Simulation summary

crystal	case	functional	remark	result
baddeleyite-type HfO2	Ti at an interstitial site (Ti_i), net spin 0 μB at charge +4 and 1 μB at charge +3	HISS	this method missed its lab check	transition level above valence band (+4/+3) 2.42 eV; transition level below conduction band (+4/+3) 4.16 eV
non-crystalline In–Ga–Zn oxide with [In]:[Ga]:[Zn] = 1:1:4	Zn atom (bonded to 4 O; 3.73 Å from the defect) (the lower in coupling of 2 such) at an O vacancy holding one H (charge +1; as H on metal; the missing O was bonded to 4 Zn; nearest metals Zn at 2.0 Å, Zn at 2.0 Å, Zn at 2.0 Å, Zn at 3.0 Å and Zn at 3.4 Å)	r2SCAN meta-GGA	such values missed their lab check; a learned potential made the glass	quadrupole coupling C_Q of ⁶⁷Zn -31.7 MHz; field-gradient asymmetry η 0.78
gas-phase reaction YCp3(NHMe2) → YCp3 + HNMe2	-	ωB97M(2)//PBE0-D3(BJ)	not checked against measurements	bond dissociation enthalpy at 298 K 77.9 kJ/mol
gas-phase reaction Hf(NMe2)3(NEtMe) → HfH(NMe2)3 + MeN=CHMe	-	PBE0-D3(BJ)	-	magnitude of the transition state's imaginary frequency 196 cm-1; C-H distance in the transition state (breaking bond) 2.178 Å; Hf-N distance in the transition state (breaking bond) 2.387 Å; Hf-H distance in the transition state (forming bond) 1.942 Å
dehydrated amorphous SiO2 surface exposing strained silicon atoms and bearing 1.4 free OH groups per square nanometer	Si atom (in C6H15O3Si; bonded to 3 O, and to O of the surface) of reacted Si(OEt)4 (split into C6H15O3Si (on O) and C2H5O (on Si)), coverage 0.69 per nm²	r2SCAN on r2SCAN+rVV10 geometries	one small patch, and a learned potential made the glass; the surface is metastable, as it has a lower form; other products may be lower	Bader charge of Si (ground state) 3.21 e; Bader charge of Si (with the core hole, counting its charge) 3.44 e; adsorbate's gain of Bader electrons with the core hole (which overstates the charge transfer) 0.22
low-density non-crystalline InGaZnO4 (mass density 4.75 g/cm³)	In atom (bonded to 5 O; 3.05 Å from the defect) at interstitial H (charge -1; as H on metal; nearest metals In at 1.8 Å, Ga at 3.0 Å, Ga at 3.0 Å, In at 3.0 Å and Zn at 3.1 Å)	r2SCAN meta-GGA	not checked against measurements; a learned potential made the glass; usually not the lowest form at this charge; without the cell's charged background, about 0.2 eV higher per unit of positive charge; with the core hole its sign may differ	initial-state In 1s binding-energy shift (relative to its element's mean in the defect-free film) -0.37 eV; initial-state In 1s binding-energy shift (relative to the same atom without the defect) -0.05 eV
dissociation of an isolated GaF2Cl molecule into GaFCl and F⁻ upon capture of a free electron	-	CCSD(T)//ωB97X-D3(BJ)	not checked against measurements	thermochemical threshold energy at 0 K 1.93 eV
AlN(0001), with NH2 on three in four of the top Al atoms and NH3 on the rest	surface Al atom (bonded to 3 N, and to F of the adsorbate; 1.9 Å below the adsorbate-free surface's top heavy atom) beside reacted HF (split into F (on Al) and H (on N)), coverage 1.00 per nm²	r2SCAN ΔSCF on r2SCAN+rVV10 geometries	its lab check passed, but had no case like this; the slab has an unscreened polarization field; the slab's own field lowers the top's lines by roughly 0.55 eV against the substrate's; other products may be lower	core-level Al 2p3/2 binding-energy shift (relative to the substrate's own line) 0.03 eV; initial-state part of the Al 2p3/2 shift (relative to the substrate's own line) -0.29 eV